DFT results

DFT-LDA gives orthorhombic TiPtO$_{4}$ (#44) (remark: doubtful: it includes the strain energy of another functional's geometry) a ΔE$_{f}$ of -2.11 eV/atom.